DFT results

rhombohedral Ca₂O₆SrTe (space group R3̄) was studied in G0W0+BSE, where its exciton binding energy (lowest direct state) equals 1.611 eV, its lowest dipole-allowed exciton energy equals 6.038 eV and its refractive index at λ = 589 nm from the Bethe–Salpeter equation equals 1.796.